{"compound": "Hf-Ta-Mn compound HfTa2Mn3", "space_group": "P4/mmm", "method": "MACE-MPA-0 (machine-learned potential)", "C44 [GPa]": 92.52, "Poisson's ratio (Voigt–Reuss–Hill average)": 0.291, "polycrystalline longitudinal elastic wave velocity vl [km/s]": 5.264, "vt (polycrystal) [km/s]": 2.859, "elastic Debye temperature θD [K]": 387.4}
{"compound": "Mo4Cr9", "space_group": "R-3m", "method": "PET-OMat-S (machine-learned potential)", "C44 [GPa]": 52.35, "highest phonon frequency at q = 0 for the cell used in the calculation [cm-1]": 385.1, "Poisson's ratio (Voigt–Reuss–Hill average)": 0.375, "polycrystalline longitudinal elastic wave velocity vl [km/s]": 6.059, "vt (polycrystal) [km/s]": 2.710, "elastic Debye temperature θD [K]": 386.9}
{"compound": "Mg-Zn-In compound Mg6ZnIn2", "space_group": "P-62m", "method": "PET-OMat-S (machine-learned potential)", "C44 [GPa]": 16.51, "Poisson's ratio (Voigt–Reuss–Hill average)": 0.291, "polycrystalline longitudinal elastic wave velocity vl [km/s]": 4.385, "vt (polycrystal) [km/s]": 2.382, "elastic Debye temperature θD [K]": 282.9}
{"compound": "Sr-Pd-In compound SrPdIn", "space_group": "P-62m", "method": "PET-MAD-S 1.6 (machine-learned potential)", "C44 [GPa]": 33.06, "Poisson's ratio (Voigt–Reuss–Hill average)": 0.316, "polycrystalline longitudinal elastic wave velocity vl [km/s]": 3.542, "vt (polycrystal) [km/s]": 1.839, "elastic Debye temperature θD [K]": 210.5}
{"compound": "BaSc4Al5", "space_group": "P4/mmm", "method": "PET-MAD-S 1.6 (machine-learned potential)", "C44 [GPa]": 65.83, "Poisson's ratio (Voigt–Reuss–Hill average)": 0.248}
{"compound": "zircon-type ScVO4", "space_group": "I41/amd", "method": "PET-MAD-S 1.6 (machine-learned potential)", "C44 [GPa]": 34.19, "Poisson's ratio (Voigt–Reuss–Hill average)": 0.349, "polycrystalline longitudinal elastic wave velocity vl [km/s]": 7.704, "vt (polycrystal) [km/s]": 3.710, "elastic Debye temperature θD [K]": 546.0}
{"compound": "ZrW4Mo5", "space_group": "P4/mmm", "method": "EAM (force field)", "C44 [GPa]": 120.7, "Poisson's ratio (Voigt–Reuss–Hill average)": 0.297, "polycrystalline longitudinal elastic wave velocity vl [km/s]": 5.300, "vt (polycrystal) [km/s]": 2.850, "elastic Debye temperature θD [K]": 372.1}
{"compound": "niobium telluride (Nb5Te4)", "space_group": "I4/m", "method": "MACE-MPA-0 (machine-learned potential)", "C44 [GPa]": 53.42, "Poisson's ratio (Voigt–Reuss–Hill average)": 0.331, "polycrystalline longitudinal elastic wave velocity vl [km/s]": 4.169, "vt (polycrystal) [km/s]": 2.095, "elastic Debye temperature θD [K]": 250.9}
{"compound": "CaLa2Cu2O6", "space_group": "I4/mmm", "method": "MACE-MPA-0 (machine-learned potential)", "C44 [GPa]": 29.46, "Poisson's ratio (Voigt–Reuss–Hill average)": 0.330, "polycrystalline longitudinal elastic wave velocity vl [km/s]": 5.710, "vt (polycrystal) [km/s]": 2.880, "elastic Debye temperature θD [K]": 408.0}
{"compound": "ordered In0.8Ga0.2As", "space_group": "I4/m", "method": "PET-MAD-S 1.6 (machine-learned potential)", "C44 [GPa]": 24.42, "highest phonon frequency at q = 0 for the cell used in the calculation [cm-1]": 166.5, "Poisson's ratio (Voigt–Reuss–Hill average)": 0.279, "polycrystalline longitudinal elastic wave velocity vl [km/s]": 4.057, "vt (polycrystal) [km/s]": 2.247, "elastic Debye temperature θD [K]": 265.1}
{"compound": "Ca-Mg compound Ca5Mg", "space_group": "P4/mmm", "method": "MEAM (force field)", "C44 [GPa]": 11.87, "Poisson's ratio (Voigt–Reuss–Hill average)": 0.295, "polycrystalline longitudinal elastic wave velocity vl [km/s]": 4.636, "vt (polycrystal) [km/s]": 2.501, "elastic Debye temperature θD [K]": 244.9}
{"compound": "yttrium gallium arsenide (Y10Ga3As3)", "space_group": "P-62m", "method": "MACE-MPA-0 (machine-learned potential)", "C44 [GPa]": 37.54, "Poisson's ratio (Voigt–Reuss–Hill average)": 0.239}
{"compound": "calcium iron iridium phosphide (CaFeIrP2)", "space_group": "I-4m2", "method": "PET-OMat-S (machine-learned potential)", "C44 [GPa]": 70.35, "Poisson's ratio (Voigt–Reuss–Hill average)": 0.194, "polycrystalline longitudinal elastic wave velocity vl [km/s]": 4.930, "vt (polycrystal) [km/s]": 3.037, "elastic Debye temperature θD [K]": 400.7}
{"compound": "Mg-Pd-Al-Sn compound Mg3PdAl3Sn2", "space_group": "P-62m", "method": "MACE-MPA-0 (machine-learned potential)", "C44 [GPa]": 23.25, "highest phonon frequency at q = 0 for the cell used in the calculation [cm-1]": 282.6, "Poisson's ratio (Voigt–Reuss–Hill average)": 0.355, "polycrystalline longitudinal elastic wave velocity vl [km/s]": 4.273, "vt (polycrystal) [km/s]": 2.026, "elastic Debye temperature θD [K]": 247.8}
{"compound": "CdI2-type SiS2", "method": "r2SCAN+D3(BJ)", "C44 [GPa]": 10.25, "Poisson's ratio (Voigt–Reuss–Hill average)": 0.212}
{"compound": "La3Sb2S", "space_group": "P-3m1", "method": "PET-OMat-S (machine-learned potential)", "C44 [GPa]": 47.17, "Poisson's ratio (Voigt–Reuss–Hill average)": 0.274, "polycrystalline longitudinal elastic wave velocity vl [km/s]": 4.053, "vt (polycrystal) [km/s]": 2.261, "elastic Debye temperature θD [K]": 236.9}
{"compound": "Ba4SiGe", "space_group": "R-3m", "method": "DFT-PBEsol", "C44 [GPa]": 14.51, "Poisson's ratio (Voigt–Reuss–Hill average)": 0.299, "polycrystalline longitudinal elastic wave velocity vl [km/s]": 2.882, "vt (polycrystal) [km/s]": 1.543, "elastic Debye temperature θD [K]": 149.8}
{"compound": "SrRhCoSi2", "space_group": "I-4m2", "method": "PET-OMat-S (machine-learned potential)", "C44 [GPa]": 72.79, "Poisson's ratio (Voigt–Reuss–Hill average)": 0.192, "polycrystalline longitudinal elastic wave velocity vl [km/s]": 5.166, "vt (polycrystal) [km/s]": 3.190, "elastic Debye temperature θD [K]": 403.7}
{"compound": "magnesium hafnium arsenide (MgHfAs2)", "space_group": "R-3m", "method": "PET-OMat-S (machine-learned potential)", "C44 [GPa]": 43.47, "Poisson's ratio (Voigt–Reuss–Hill average)": 0.258, "polycrystalline longitudinal elastic wave velocity vl [km/s]": 4.433, "vt (polycrystal) [km/s]": 2.533, "elastic Debye temperature θD [K]": 304.5}
{"compound": "HfZrAg", "space_group": "P4/nmm", "method": "MACE-MPA-0 (machine-learned potential)", "remark": "doubtful: it relaxed to a cell whose proportions differ from the given one's by over 8%", "C44 [GPa]": 65.95, "Poisson's ratio (Voigt–Reuss–Hill average)": 0.357, "polycrystalline longitudinal elastic wave velocity vl [km/s]": 3.833, "vt (polycrystal) [km/s]": 1.807, "elastic Debye temperature θD [K]": 219.4}
{"compound": "tetragonal Y2Ge2O7", "method": "DFT-r2SCAN", "C44 [GPa]": 42.51, "Poisson's ratio (Voigt–Reuss–Hill average)": 0.318, "polycrystalline longitudinal elastic wave velocity vl [km/s]": 6.754, "vt (polycrystal) [km/s]": 3.488, "elastic Debye temperature θD [K]": 493.2}
{"compound": "Ta5CN4", "space_group": "P-6m2", "method": "SevenNet-0 (machine-learned potential)", "C44 [GPa]": 115.2, "Poisson's ratio (Voigt–Reuss–Hill average)": 0.306}
{"compound": "Ga6NP4As", "space_group": "R3", "method": "PET-OMAD-S (machine-learned potential)", "C44 [GPa]": 40.32, "highest phonon frequency at q = 0 for the cell used in the calculation [cm-1]": 488.4, "Poisson's ratio (Voigt–Reuss–Hill average)": 0.262, "empirical-model Hv [GPa]": 7.261, "polycrystalline longitudinal elastic wave velocity vl [km/s]": 5.646, "vt (polycrystal) [km/s]": 3.206}
{"compound": "La-Ru-Ir compound La2RuIr3", "space_group": "P63/mmc", "method": "PET-OMat-S (machine-learned potential)", "C44 [GPa]": 41.11, "Poisson's ratio (Voigt–Reuss–Hill average)": 0.339, "polycrystalline longitudinal elastic wave velocity vl [km/s]": 4.143, "vt (polycrystal) [km/s]": 2.043, "elastic Debye temperature θD [K]": 254.9}